Task: estimate the vdW-DF3-opt2 result for cubic intermetallic Sc2IrCu (space group Fm-3m, cubic).
Answer: average DOS within approximately ±0.4 eV of the Fermi level 0.613 states/eV per atom

Task: estimate the DFT-PBEsol result for Bi at the Sb position (10-fold site) in monoclinic gold antimonide (Au7Sb3) (space group C2/m, monoclinic) (doped with 8.33% bismuth).
Answer: average DOS within approximately ±0.4 eV of the Fermi level 0.369 states/eV per atom

Q: What does DFT-r2SCAN give for a neutral Al vacancy (next to 4 Al and 12 Fe) in ScFe8Al3 (space group P3m1) (36-atom cell)?
A: The average DOS within approximately ±0.4 eV of the Fermi level is 0.688 states/eV per atom, the DOS spin polarization near EF is -34.38 %, the net spin magnetization integrated over the cell is 55.42 μ_B and the maximum atom-resolved spin moment is 2.611 μ_B.

Q: What does DFT-PBEsol give for tetragonal intermetallic Mn2CoNi9 (space group P4/mmm, tetragonal)?
A: The average DOS within approximately ±0.4 eV of the Fermi level is 1.148 states/eV per atom, the DOS spin polarization near EF is -25.88 % and the maximum atom-resolved spin moment is 3.183 μ_B.

Task: estimate the DFT (LDA) result for monoclinic CMo5N5Nb (space group Pm, monoclinic).
Answer: average DOS within approximately ±0.4 eV of the Fermi level 0.439 states/eV per atom

Q: What does DFT-PBEsol give for Cu substituting for Pd (5-fold site) in Y2Pd3ZnSi4 (space group P-4m2) (1 in 12)?
A: The average DOS within approximately ±0.4 eV of the Fermi level is 0.335 states/eV per atom.

Task: estimate the DFT-PBEsol result for La5ZrZn6Sn6 (space group P3) (far pair).
Answer: average DOS within approximately ±0.4 eV of the Fermi level 0.353 states/eV per atom and defect pairing energy (negative when pairing is favourable) -0.578 eV

Q: What does DFT-r2SCAN give for a neutral Sc vacancy in Sc6In2N (space group Fm-3m) (36-atom cell)?
A: The average DOS within approximately ±0.4 eV of the Fermi level is 0.851 states/eV per atom.

Q: What does DFT-r2SCAN give for Ag at the Ir position in orthorhombic intermetallic TiIr2Al8 (space group Immm, orthorhombic) (1 out of 6)?
A: The average DOS within approximately ±0.4 eV of the Fermi level is 0.241 states/eV per atom.

Task: estimate the DFT-HSE06 result for the neutral Ga vacancy (site 5 of 5) in rhombohedral AsGa5N4 (space group R3m, rhombohedral) (supercell size: 30 atoms).
Answer: average DOS within approximately ±0.4 eV of the Fermi level 0.145 states/eV per atom

Q: What does DFT-PBEsol give for Ge at the Si position (site 2 of 2) in tetragonal calcium zirconium iridium silicide (CaZrIr4Si4) (space group P4/mmm, tetragonal) (1 out of 16)?
A: The average DOS within approximately ±0.4 eV of the Fermi level is 0.308 states/eV per atom.

Q: What does r²SCAN+SOC give for Y2RuFeSi2 (space group P-4m2)?
A: The average DOS within approximately ±0.4 eV of the Fermi level is 0.699 states/eV per atom.